Task: estimate the HSE06 hybrid DFT result for yttrium replacing hafnium adjacent to strontium replacing hafnium (Y_Hf–Sr_Hf) in polar orthorhombic hafnium(IV) oxide [#29] (charge 0, spin 1/2, about C1 symmetry, nucleus: Sr with 8 O at 2.33 to 2.86 Å, part of the defect, 2.47 Å from the atom with the most spin) (remark: a lower, rearranged state exists; the electron may be partly the host's own; the isotropic part lacks core polarization).
Answer: ⁸⁷Sr Fermi contact constant a 0.80 MHz and ⁸⁷Sr anisotropic hyperfine coupling b (A∥ = a + 2b) -0.62 MHz